First-principles data

Q: What does RPBE give for bulk diffusion of W in Ru (remark: the same calculation in r2SCAN missed its lab check)?
A: The diffusion activation energy Q, including any defect formation is 4.90 eV.